Calculated properties

β-gallium oxide in C2/m, V_Ga–H_i center, Ga site type: 4 × O at mean 1.84 Å, spin polarization 1 μB at q = -1 and 0 μB at q = -2, metastable minimum used for q = -2
functional: DD-r2SCAN
generalised configuration coordinate offset ΔQ between the -1 and -2 charge states: 2.45 amu^½ Å
ΔR_max between charge states -1 and -2: 0.18 angstrom

O dangling bond backed by one Al near the amorphous Al2O3/monolayer MoS2 interface, at a depth of 0.3 Å in amorphous Al2O3 from interface 2
functional: HSE06+D3(BJ)
remark: one site in one model; a metastable level; includes a wider rearrangement of the stack; the carrier is trapped on other atoms nearby; not converged with the cell's size; this method missed its lab check; includes rebonding
mass-weighted structural difference between the equilibrium geometries in charge states +1 and 0: 3.8 amu^½ Å

4H-silicon carbide in P6_3mc, Sc_Si–V_C center, C_h–Si_k site pair, total magnetization 0 μ_B (q = +1) and 1 μ_B (q = 0)
functional: HSE06
generalised configuration coordinate offset ΔQ between the +1 and 0 charge states: 1.40 amu^½ Å
ΔR_max between charge states +1 and 0: 0.12 angstrom

ceria (CeO2) in Fm-3m, V_O, total magnetic moment 1 μB for q = +1 and 2 μB for q = 0
functional: HSE06
generalised configuration coordinate offset ΔQ between the +1 and 0 charge states: 1.31 amu^½ Å
ΔR_max between charge states +1 and 0: 0.11 angstrom

ordered Hf0.5Zr0.5O2 in Pc, O_i, total magnetic moment 1 μB for q = -1 and 0 μB for q = -2
functional: DD-r2SCAN
remark: one charge is never the lowest (negative U)
generalised configuration coordinate offset ΔQ between the -1 and -2 charge states: 3.34 amu^½ Å
ΔR_max between charge states -1 and -2: 0.30 angstrom

O-site N near the a-Al2O3/a-InGaZnO4 interface, 2.6 Å from interface 2 in a-Al2O3, coordinated by 2 Al
functional: HSE06
remark: one site in one model; one charge is only metastable; includes a wider rearrangement of the stack; not converged with the cell's size; an unsure charge correction; its depth differs with its charge; this method missed its lab check; includes rebonding
mass-weighted structural difference between the equilibrium geometries in charge states +4 and +3: 24.5 amu^½ Å

cubic calcium fluoride, O_F, total magnetic moment 0 μB for q = +1 and 1 μB for q = 0
functional: r2SCAN
generalised configuration coordinate offset ΔQ between the +1 and 0 charge states: 5.60 amu^½ Å
ΔR_max between charge states +1 and 0: 0.95 angstrom

O interstitial near the SiO2/4H-SiC(11-20) interface, 1.4 Å into the 4H-SiC from interface 1, bonded to 2 Si at charge +2, bonded to 3 Si at charge -2
functional: HSE06
remark: one site in one model; includes a wider rearrangement of the stack; its rebonding leaves an atom further out short of a bond; the defect moves or rebonds away from this site; this method missed its lab check; includes rebonding
mass-weighted structural difference between the equilibrium geometries in charge states +1 and 0: 9.8 amu^½ Å

silicon-I, Ge_Si–Pt_Si center, total magnetic moment 0 μB for q = +2 and 1 μB for q = +1
functional: HSE06
remark: the pair isn't bound at some charges
generalised configuration coordinate offset ΔQ between the +2 and +1 charge states: 2.31 amu^½ Å
ΔR_max between charge states +2 and +1: 0.11 angstrom

near-interfacial V_O in an amorphous HfO2/In2O3 bilayer, both layers amorphous, a-In2O3 side, 0.6 Å from interface 1, local coordination 1 Hf + 2 In
functional: HSE06
remark: one site in one model; one charge is only metastable; the glass itself may hold the carrier; a lower state of another sort isn't counted; a lower structure may be missing; this method missed its lab check; includes rebonding
mass-weighted structural difference between the equilibrium geometries in charge states +2 and 0: 14.1 amu^½ Å

corundum (alumina), Te_O, total magnetic moment 0 μB for q = 0 and 1 μB for q = -1
functional: HSE06
remark: one charge is never the lowest (negative U)
generalised configuration coordinate offset ΔQ between the 0 and -1 charge states: 6.90 amu^½ Å
ΔR_max between charge states 0 and -1: 0.83 angstrom

IGZO in P2/m, W_In–Zn_Ga center, with an ordered cation distribution, In sublattice site surrounded by 6 O at 2.19 Å on average, net spin moment 1 μB when the charge is +1 and 2 μB when it is 0, in a metastable geometry when it is +1
functional: HSE06
generalised configuration coordinate offset ΔQ between the +1 and 0 charge states: 1.88 amu^½ Å
ΔR_max between charge states +1 and 0: 0.13 angstrom

monoclinic zirconia, Ir_Zr, total magnetic moment 2 μB for q = +1 and 1 μB for q = 0
functional: HISS
remark: the spin is unsure
generalised configuration coordinate offset ΔQ between the +1 and 0 charge states: 1.59 amu^½ Å
ΔR_max between charge states +1 and 0: 0.11 angstrom

cubic BAs in F-43m, interstitial H, net spin 0 μB at charge +1 and 1 μB at charge 0
functional: DD-r2SCAN
generalised configuration coordinate offset ΔQ between the +1 and 0 charge states: 1.47 amu^½ Å
ΔR_max between charge states +1 and 0: 0.32 angstrom

wurtzite aluminum nitride, Re_Al, total magnetic moment 1 μB for q = +3 and 2 μB for q = +2
functional: HSE06
generalised configuration coordinate offset ΔQ between the +3 and +2 charge states: 1.26 amu^½ Å
ΔR_max between charge states +3 and +2: 0.08 angstrom

interstitial H near the interface of SiO2 on the polar faces of Al0.25Ga0.75N, 4.8 Å into the Al0.25Ga0.75N from interface 2, the N face, (000-1), of Al0.25Ga0.75N against SiO2, bonded to 1 N at charge +1, bonded to 3 Al at charge -1
functional: HSE06
remark: one site in one model; this method missed its lab check; includes rebonding
mass-weighted structural difference between the equilibrium geometries in charge states +1 and -1: 7.4 amu^½ Å

ZnTe in F-43m, interstitial H, net spin 1 μB at charge 0 and 0 μB at charge -1
functional: DD-r2SCAN
remark: one charge is never the lowest (negative U)
generalised configuration coordinate offset ΔQ between the 0 and -1 charge states: 14.67 amu^½ Å
ΔR_max between charge states 0 and -1: 2.40 angstrom

β-Si3N4 in P63/m, vacancy of N next to interstitial H, on the N site with 3 Si neighbours at a mean 1.73 Å, net spin 1 μB at charge +1 and 0 μB at charge 0, in a metastable form at charge 0
functional: DD-r2SCAN
remark: one charge is never the lowest (negative U)
generalised configuration coordinate offset ΔQ between the +1 and 0 charge states: 2.71 amu^½ Å
ΔR_max between charge states +1 and 0: 0.30 angstrom

α-quartz silica in P3_221, Zr_Si–O_i center, total magnetic moment 2 μB for q = +2 and 1 μB for q = +1
functional: DD-r2SCAN
remark: it has rearranged away from the named sites
generalised configuration coordinate offset ΔQ between the +2 and +1 charge states: 8.28 amu^½ Å
ΔR_max between charge states +2 and +1: 1.19 angstrom

cubic yttrium oxide in Ia-3, Cl_O, total magnetic moment 0 μB for q = +1 and 1 μB for q = 0
functional: HSE06
generalised configuration coordinate offset ΔQ between the +1 and 0 charge states: 2.77 amu^½ Å
ΔR_max between charge states +1 and 0: 0.14 angstrom

o-hafnium oxide in Pca2_1, Sr_Hf, total magnetic moment 1 μB for q = -1 and 0 μB for q = -2
functional: HSE06
remark: one charge is never the lowest (negative U)
generalised configuration coordinate offset ΔQ between the -1 and -2 charge states: 3.38 amu^½ Å
ΔR_max between charge states -1 and -2: 0.25 angstrom

interstitially incorporated O close to where an amorphous HfO2 film meets a single layer of MoS2, 5.5 Å from interface 1 in a-HfO2, coordinated by 1 Hf and 1 O in the +1 charge state and by 3 Hf in the -2 charge state
functional: HSE06+D3(BJ)
remark: one site in one model; includes a wider rearrangement of the stack; the defect moves or rebonds away from this site; its depth differs with its charge; this method missed its lab check; includes rebonding
mass-weighted structural difference between the equilibrium geometries in charge states 0 and -2: 16.0 amu^½ Å

rhombohedral LaAlO3 in R-3c, vanadium (V, which isn't a vacancy) on Al's site, net spin 0 μB at charge +2 and 1 μB at charge +1
functional: HSE06
generalised configuration coordinate offset ΔQ between the +2 and +1 charge states: 1.61 amu^½ Å
ΔR_max between charge states +2 and +1: 0.09 angstrom

H_i in the interfacial region of GeO2 on Ge(110), site in a-GeO2 at 5.6 Å from interface no. 2, coordinated by 1 O in the +1 state and by 1 O in the -1 state
functional: HSE06
remark: one site in one model; a metastable level; its rebonding leaves an atom further out short of a bond; the H stays a proton, with its electrons on the stack's own atoms; this method missed its lab check
mass-weighted structural difference between the equilibrium geometries in charge states 0 and -1: 4.3 amu^½ Å